Calculated properties

a single F-for-O substitution in an amorphous InGaZnO4 model obtained by cooling at 3 K ps⁻¹ (at an O site originally bonded to Ga at 1.88 Å, Zn at 2.02 Å, Zn at 2.10 Å, In at 2.29 Å) was studied in r²SCAN (remark: a learned potential made the glass; not checked against measurements; one site in one model), where its Fermi level, counted upwards from the conduction band minimum, at which the ion takes two electrons and parts into a neutral O vacancy and a distant ion (charge +1) equals 1.01 eV.